## SiH2(CH3)2/Mo(110)
r²SCAN+rVV10//rev-vdW-DF2 results
remark: the same calculation in rev-vdW-DF2 missed its lab check on binding energies; some starts fell apart, so it may be short-lived
free energy of adsorption with harmonic vibrational contributions at 200 °C and 10 Pa: -1.21 eV
free energy of adsorption with harmonic vibrational contributions at 300 °C and 10 Pa: -0.96 eV
free energy of adsorption with harmonic vibrational contributions at 400 °C and 10 Pa: -0.70 eV